Q: What does RPBE ΔSCF on r²SCAN+rVV10 geometries give for a surface Ir atom (bonded to 9 Ir, and to C and B of the adsorbate; 0.2 Å above the adsorbate-free surface's top heavy atom) beside reacted BMe3 (split into C2H6B (on Ir) and CH3 (on Ir)) on bare Ir(111) (coverage 0.98 per nm²) (remark: its lab check passed, but had no case like this; other products may be lower)?
A: The core-level Ir 4f7/2 binding energy (from the Fermi level, calibrated to one measured line) is 60.57 eV and the core-level Ir 4f7/2 binding-energy shift (relative to the substrate's own line) is -0.24 eV.

Q: What does PBEsol + Boltzmann transport give for Ni2In3 (space group P-3m1) (remark: the same calculation in r2SCAN missed its lab check)?
A: The phonon-limited resistivity at 373 K (along a) is 8.18 μΩ cm, the phonon-limited resistivity at 373 K (along c) is 11.9 μΩ cm and the phonon-limited resistivity at 373 K (averaged over directions) is 9.14 μΩ cm.

Task: estimate the RPBE result for germanium solute on a cobalt site at an edge ⟨a⟩ dislocation on the basal plane of Co (space group P6_3/mmc) (Burgers vector b = 1/3⟨11-20⟩, dislocation line ∥ ⟨1-100⟩, glide plane (0001), defect spacing along the line 8.7 Å) (remark: the same calculation in r2SCAN missed its lab check in other metals).
Answer: binding energy to the dislocation (positive if they attract) 0.14 eV

Q: What does r²SCAN give for a Zn atom (bonded to 3 O and 1 H; to 4 O without the defect; 1.76 Å from the defect) at an O vacancy holding one H (charge -1; as H on metal; the missing O was bonded to 1 In, 1 Ga and 2 Zn; nearest metals Ga at 1.9 Å, Zn at 2.1 Å, In at 2.3 Å, Ga at 2.4 Å and Zn at 2.5 Å) in amorphous InGaZnO4 quenched at 270 K/ps (remark: such values missed their lab check; a learned potential made the glass; metals trap two of the electrons, and in HSE06 such forms are almost never as stable as charge +1)?
A: The quadrupole coupling C_Q of ⁶⁷Zn is -15.9 MHz and the field-gradient asymmetry η is 0.25.

Q: What does PBE0-D3(BJ) give for the gas-phase reaction MoO2(iPr-amd)2 → MoO2(iPr-amd) + iPr-amd (iPr-amd: N,N'-diisopropylacetamidinato)?
A: The shortest Mo-N distance to the leaving ligand in the reactant is 2.077 Å, the longest Mo-N distance to the leaving ligand in the reactant is 2.326 Å, the total Wiberg-Mayer bond order to the leaving ligand is 0.88, the Bader charge on the leaving ligand in the reactant is -0.46 e and the electronic dissociation energy to unrelaxed fragments is 418 kJ/mol.

Task: estimate the TASK result for C-on-O substitutional defect near the amorphous HfO2/amorphous In2O3 heterointerface (distance from interface 1 into the amorphous In2O3: 6.4 Å) (remark: one site in one model; shallow levels aren't counted; includes a wider rearrangement of the stack).
Answer: stable charge across the gap of amorphous In2O3 4 e

Task: estimate the PBEsol ΔSCF on r²SCAN+rVV10 geometries result for a surface O atom (bonded to 2 Sn; level with the surface's top heavy atom; one of 6 alike) of SnO2(110) (rutile, clean surface) (remark: its lab check passed, but had no case like this).
Answer: core-level O 1s binding energy (from the vacuum level, calibrated to one measured line) 535.47 eV and core-level O 1s binding-energy shift (relative to the substrate's own line) -1.36 eV

Q: What does r²SCAN with HSE06 band edges give for Si on Sc's site in cubic Sc2O3 (space group Ia-3) (on the 24d site with 6 O neighbours at a mean 2.12 Å) (remark: a further charge may be stable; this method missed its lab check)?
A: The highest stable charge is 1 e and the lowest stable charge is -1 e.

Task: estimate the HSE06 ΔSCF on r²SCAN+rVV10 geometries result for a surface O atom (bonded to Si; accepting an H bond from N, accepting an H bond from O; 0.4 Å below the adsorbate-free surface's top heavy atom) beside reacted HNMe2 (turned into C2H8N (with H from the slab, with no bond to the surface)) on amorphous SiO2 with 4.1 OH per nm² (coverage 0.69 per nm²) (remark: its lab check passed, but had no case like this; one small patch, and a learned potential made the glass; the surface is metastable, as it has a lower form; other products may be lower).
Answer: core-level O 1s binding energy (from the vacuum level of the adsorbate-free surface, calibrated to one measured line) 536.07 eV and core-level O 1s binding-energy shift (relative to the substrate's own line) -2.10 eV

Q: What does r²SCAN-D4//ωB97X-D3(BJ) give for the electron-induced dipolar dissociation of gaseous LaCl2(NCO) into LaCl2⁺ and NCO⁻ (remark: not checked against measurements)?
A: The thermochemical threshold energy at 0 K is 7.66 eV.

Task: estimate the ωB97M-V/SMD//B3LYP-D4 result for the second intermediate in the aqueous cleavage of the Si-H bond of SiH(SiH3)2-H (a cluster model of silicon) by OH⁻ with N(CH3)4⁺ (3 further explicit waters, etchant at 1 mol/L, its parts already together, associative path; at this point: with the bond broken and a new group on the center).
Answer: intrinsic atomic orbital charge on the central Si 0.68 e, intrinsic atomic orbital charge on the leaving H -0.49 e and Si-O Wiberg bond order (new bond) 0.78

Task: estimate the ωB97M-V//PBE0-D3(BJ) in PySCF result for the gas-phase reaction SbH2(OEt) → SbH3 + MeCHO (remark: not checked against measurements).
Answer: reaction enthalpy at 298 K 62.1 kJ/mol